| formula | space group | case | method | remark | metastable transition level (7+/6+) above Ev [eV] | metastable transition level (7+/6+) below Ec [eV] |
|---|---|---|---|---|---|---|
| monoclinic HfO2 | P21/c | C on O's site next to interstitial Cu | DFT-HSE06 | C_O–Cu_i(+7) may not be converged; a level of C_O–Cu_i may be missing | 2.66 | 3.03 |